Crystal  Case  Theory  Remark  Result
boron atom adsorbed on the Si termination of NbSi$_{2}$(10-12)  1.0 B atoms/nm², most stable site  rev-vdW-DF2  -  height of B above the clean surface's top atoms -0.29 Å; distance from B to the nearest Si 1.99 Å; distance from B to the nearest Nb 2.43 Å; Bader charge of B -1.61 e
single interstitial Ag atom in a-GeSe  mean over cells' lowest sites  PBEsol on r²SCAN geometries  not checked against measurements; a learned potential made the glass; a charge between them is left out, as it didn't stay on the guest  transition level above valence band (+1/-1) 0.31 eV
zircon (ZrSiO$_{4}$)  defect pair of a P dopant on a Si site and a H interstitial ($\mathrm{P_{Si}}$–$\mathrm{H_{i}}$), charge -1, spin 1/2, about C1 symmetry, nucleus: Si with 4 O at 1.62 to 1.63 Å, 3.01 Å from the atom with the most spin  PBEsol on HSE06 geometries  this charge is never the stable one; the isotropic part lacks core polarization  isotropic ²⁹Si hyperfine coupling a -0.87 MHz; axial ²⁹Si hyperfine coupling b (A∥ = a + 2b) -0.20 MHz
vacant O site near the interface of the HfO$_{2}$/SiO$_{2}$ stack on the (001) face of Si  1.7 Å into the amorphous SiO2 from interface 3, the second interface of SiO2 with HfO2, at a site bonded to 2 Si, Fermi level at the VBM of Si, against O2 molecules  HISS  one site in one model; not converged with the cell's size; not checked against measurements  formation energy (charge +2) 5.83 eV
monoclinic hafnia  Ta interstitial ($\mathrm{Ta_{i}}$), charge +3, atom: Hf with 7 O at 2.03 to 2.33 Å and 1 Ta at 2.52 Å, 2.5 Å from the defect  DFT (r2SCAN)  the ground state's spin is unsure  Bader charge of Hf (ground state) 2.33 e; change in the Bader charge of Hf (from the perfect crystal) -0.32 e
gas-phase silylation Mo((CH3)3CN)2Cl2 + Si2H6 → Mo((CH3)3CN)2(SiH3)Cl + SiH3Cl  -  transition-state theory with Eckart tunneling on PBE0-D3(BJ)//ωB97X-D3(BJ)  not checked against measurements  log10 of the rate constant in cm³ molecule⁻¹ s⁻¹ (100 °C, high-pressure limit) -31.9; log10 of the rate constant in cm³ molecule⁻¹ s⁻¹ (200 °C, high-pressure limit) -28.5; log10 of the rate constant in cm³ molecule⁻¹ s⁻¹ (300 °C, high-pressure limit) -26.3; log10 of the rate constant in cm³ molecule⁻¹ s⁻¹ (400 °C, high-pressure limit) -24.7
β-Si3N4(0001) with 6.0 NH2 and 6.0 NH per nm²  N atom (in Cl2H3N2Si; bonded to 2 H and N; accepting an H bond from N, donating an H bond to N) of the adsorbed product of the step N-SiCl3* + N2H4 → N-SiCl2(NHNH2)* + HCl (earlier: SiCl4 binds at N-H and loses Cl as HCl), coverage 0.67 per nm²  r²SCAN on r²SCAN+rVV10 geometries  the product may have lower forms  Bader charge of N (ground state) -0.80 e; Bader charge of N (with the core hole, counting its charge) -0.92 e; adsorbate's gain of Bader electrons with the core hole (which overstates the charge transfer) 0.12
V diffusion along the Σ7 (21-30)[0001] symmetric tilt grain boundary in hcp Ru  -  DFT-PBEsol  the same calculation in r2SCAN missed its lab check  migration barrier of the pair of substitutional V and a vacancy on Ru sites (along [0001]) 1.52 eV; migration barrier of the pair of substitutional V and a vacancy on Ru sites (along [4-510]) 2.48 eV; migration barrier of the V interstitial or interstitialcy (along [0001]) 1.03 eV
Si$_{40}$O$_{70}$ model of amorphous SiOₓ with x = 1.75  one HF molecule, at one cell's bottleneck, in a ring of 10 Si and 9 O atoms, centred 1.97 Å from the nearest atom of the undisturbed glass, closest contact H to O 1.49 Å  rev-vdW-DF2 on r²SCAN+rVV10 geometries  not checked against measurements; the glass is a bond-switching model  barrier to permeation (highest point of the easiest path through the glass, relative to the free gas) 0.26 eV; barrier to diffusion (highest point of the easiest path through the glass, relative to the lowest site) 0.66 eV
Cu(acac)2 adsorbed on Al-terminated θ-CuAl2(001)  acac: acetylacetonate  detailed balance with unit sticking on RPBE//rev-vdW-DF2  the same calculation in rev-vdW-DF2 missed its lab check on binding energies; the surface itself rearranges  log10 of the desorption rate constant in s⁻¹ (200 °C) -3.3; log10 of the desorption rate constant in s⁻¹ (300 °C) 0.8; log10 of the desorption rate constant in s⁻¹ (400 °C) 3.6
O-site N with added H close to the a-HfO$_{2}$/a-In$_{3}$GaZn$_{2}$O$_{8}$ interface  0.5 Å into the amorphous In3GaZn2O8 from interface 1  hybrid DFT (HSE06)  one site in one model; includes a wider rearrangement of the stack; its depth differs with its charge; the passivant doesn't stay bonded at the defect; a nearby site is lower; a lower state of another sort isn't counted; not checked against measurements  binding energy (positive if bound) relative to a free H atom (charge +4 before and after) 3.47 eV
perovskite SrZrO$_{3}$ with 1 Al substituting for Zr and 1 H interstitial per 8 formula units  lowest arrangement found, stress-free, space group P1  r²SCAN+rVV10  not checked against measurements  effective coordination number of Zr 5.9; largest displacement of Zr from its ideal site 0.10 Å; mean bond length of Al 1.960 Å; shortest bond of Al 1.925 Å; effective coordination number of Al 6; largest displacement of Al from its ideal site 0.02 Å